Compound, Space group, System, Method, Remark, Result
intermetallic PdCu2Sn2, "P-6m2, No. 187", "Li on the Pd site, substitution level 1/6", DFT-r2SCAN, -, density of states within about 0.4 eV of the Fermi level 0.310 states/eV per atom
AuSn3Sb2 (gold tin antimonide), "I4/mmm, No. 139", "In on the Sn site (next to 4 Au and 2 Sb), substitution level 1/15", DFT-PBEsol, -, substitution energy 0.05 eV
intermetallic Ag5Sn, "R32, No. 155", -, HISS+SOC, -, volume 18.5 Å³ per atom
NbAs2 (niobium arsenide), "C2/m, No. 12", "(110) slab, 9.3 Å thick", DFT-r2SCAN, -, mean distance to the nearest neighbour 2.593 Å; distance between the film's outermost nuclei 8.592 Å; shortest distance between two atoms 2.420 Å
intermetallic CaLa2Ir, "R-3m, No. 166", -, HSE12+SOC, -, theoretical band gap 0.00 eV
intermetallic AlInCu, "Ima2, No. 46", -, MACE-MPA-0 (machine-learned potential), -, energy of formation -0.01 eV per atom
BaO6Cl2, "Fdd2, No. 43", "N on the O site (site 2 of 3), substitution level 1/24", DFT (LDA), doubtful: it includes the strain energy of another functional's geometry, substitution energy 4.25 eV
MgCd4S3Se2, R3m, -, DFT-PBEsol, without LO-TO splitting, top optical phonon 355 cm⁻¹
CsK2AsO4(100) surface, "I-42m, No. 121", 15.9 Å thick, DFT-PBEsol, -, ionization potential 5.23 eV
AgTl2I3 (silver thallium iodide), "R-3, No. 148", "Cl on the I site (1-fold site), substitution level 1/18", DFT (LDA), -, theoretical widest gap near the Fermi level 2.099 eV; theoretical gap between filled and empty levels 2.099 eV
AuIn8Bi2, C2/m, "(100) surface, 8.5 Å film", DFT-PBEsol, -, work function 3.72 eV
InSe2 (indium selenide), -, free-standing 2D crystal, DFT (LDA), -, theoretical widest gap near the Fermi level 0.488 eV; theoretical gap between filled and empty levels 0.488 eV